DFT results

An In atom (with a share of the trapped electrons; neighbours O at 2.06, 2.31, 2.31 and 2.38 Å; nearest metal Zn at 2.86 Å; 1.63 Å from the defect) at an O vacancy (charge 0; the missing O was bonded to 3 In and 1 Zn; nearest metals Zn at 1.6 Å, In at 1.6 Å, In at 2.3 Å, In at 2.5 Å and Ga at 3.6 Å) in amorphous InGaZnO4 was studied in HSE06 ΔSCF on r2SCAN geometries (remark: not checked against measurements; a learned potential made the glass), where its EB(In 3d) − ⟨EB(In 3d, defect-free film)⟩ equals 0.07 eV.